Simulation summary

Hf2ZrNb6Mo3 in No. 65 by BEEF-vdW -> calculated energy band gap 0.00 eV
Mo2IrNi in No. 25 by DFT-HSE06 -> calculated energy band gap 0.00 eV